α-quartz SiO2 (P3221), Cu on Si's site, charge -2, spin 1/2, about C2 symmetry, nucleus: O with 1 Si at 1.56 Å and 1 Cu at 1.92 Å, 1.92 Å from the atom with the most spin, mean of 2 alike
functional: hybrid DFT (HSE06)
p-orbital spin population in the atom's PAW sphere: 0.029 electrons

formation of [MoO₃(C₂H₃NO₂)]²⁻ from [MoO₄]²⁻ and C₂H₅NO₂ in aqueous solution with release of H₂O, ligand, in any protonation state: acetohydroxamate
functional: r2SCAN-D4/SMD//B3LYP-D4 with 12 explicit outer waters
remark: not checked against measurements, and ωB97M-V/SMD's mean absolute error on binding constants is 1.8 log units
log K value for the reaction at 25 °C: -2.1